First-principles data

LAK on r²SCAN geometries gives an In atom (bonded to 6 O at 2.03 to 2.41 Å) in amorphous InGaZnO_x (In/Ga/Zn molar ratio 1/4/1) (defect-free, quenched sample 4) (remark: such values missed their lab check, which had only other elements; a learned potential made the glass) a C_Q(¹¹⁵In) of -250 MHz.